Calculations on a Cd substitutional on Al (Cd_Al) (site 3 of 6) in monoclinic ordered AlAs0.75Sb0.25 (space group Cm) (sublattice concentration 1/24) with r2SCAN+D3(BJ) (remark: doubtful) yield a substitution energy E_sub of 1.22 eV.